A Ga atom (bonded to 5 O; to 4 O without the defect; 2.53 Å from the defect) (the higher in coupling of 2 such) at interstitial H (charge -1; as a hydroxyl; nearest metals Ga at 2.5 Å, Ga at 2.5 Å, Ga at 2.8 Å, Ga at 2.9 Å and In at 3.0 Å) in amorphous InGaZnO$_{4}$ was studied in LAK on r2SCAN geometries (remark: such values missed their lab check; a learned potential made the glass; metals trap two of the electrons, and in HSE06 such forms are almost never as stable as charge +1; includes a lasting rearrangement of the glass), where its quadrupole coupling C_Q of ⁷¹Ga equals 15.6 MHz.
A Ga atom (bonded to 4 O at 1.82 to 1.87 Å) in amorphous phase of In-Ga-Zn-O with 10:1:1 cation stoichiometry (sample 1, generated by quenching, no defect introduced) was studied in r²SCAN (remark: such values missed their lab check; a learned potential made the glass), where its quadrupole coupling C_Q of ⁷¹Ga equals -14.2 MHz and its field-gradient asymmetry η equals 0.19.